Computed values

| crystal | symmetry | system | theory | remark | energy of substitution [eV] |
|---|---|---|---|---|---|
| PdHgRh2O6 | Cmmm | P substituting for O (2-fold site), 1 in 18 | r2SCAN+D3(BJ) | - | 1.90 |
| Ti1 V2 | Fd3̄m | W-for-Ti substitution (W(Ti)), 1 out of 8 | DFT-r2SCAN | - | -0.75 |
| Ge3 Nb2 Zr3 | P6₃/mcm | Sn-for-Ge substitution (Sn(Ge)), 1 out of 12 | rev-vdW-DF2 | doubtful: it includes the strain energy of another functional's geometry | 1.19 |
| Al3 As5 Ga4 P2 | R3m | Fe-for-Ga substitution (Fe(Ga)) (site 3 of 4), 1 out of 12 | SCAN+rVV10 | doubtful: it includes the strain energy of another functional's geometry | 1.59 |
| C2 Ta3 Zn1 | P6₃/mmc | Ti-for-Ta substitution (Ti(Ta)) (6-fold site), 1 out of 24 | DFT-PBEsol | - | -0.75 |
| Sr3NBi | P63/mmc | S substituting for N, 1 in 6 | optPBE-vdW | doubtful: it includes the strain energy of another functional's geometry | -1.35 |
| TaS2 | R-3m | Al substituting for Ta, 1 in 8 | HSE06+D3(BJ) | doubtful: it includes the strain energy of another functional's geometry | 0.60 |
| monoclinic AlNbO4 | C2/m | Hf substituting for Al, 1 in 6 | PET-OMat-S+D3(BJ) (machine-learned potential) | - | -1.07 |
| Ge4 Mo3 Si4 Ta1 | Pm | Al-for-Si substitution (Al(Si)) (next to 3 Ge, 3 Mo, 2 Si and 2 Ta), 1 out of 8 | DFT-HSE06 | - | 0.71 |
| Ag2 Ge1 Hg1 S2 Se2 | Fmm2 | Cl-for-Se substitution (Cl(Se)), 1 out of 8 | DFT-PBEsol | doubtful | -0.07 |
| P1 Pd2 | Fm3̄m | Cu-for-Pd substitution (Cu(Pd)), 1 out of 16 | SCAN+rVV10 | doubtful: it includes the strain energy of another functional's geometry | 0.55 |
| Cu2 Mg1 S3 Se1 Si1 | Cm | Cl-for-S substitution (Cl(S)) (site 1 of 2), 1 out of 15 | DFT-r2SCAN | - | 1.26 |
| A15 Nb3Si | Pm-3n | Pd substituting for Nb, 1 in 24 | r2SCAN+SOC | - | -0.60 |
| hexagonal cesium tetrafluoroaluminate | P6̄2m | Sn-for-Al substitution (Sn(Al)), 1 out of 6 | PET-OMat-S (machine-learned potential) | - | 5.97 |
| CaFeSbO5 | C2/c | Cd substituting for Fe, 1 in 4 | DFT-r2SCAN | - | 3.00 |
| BaV2P2 | I4/mmm | As substituting for P, 1 in 10 | DFT-r2SCAN | - | 0.42 |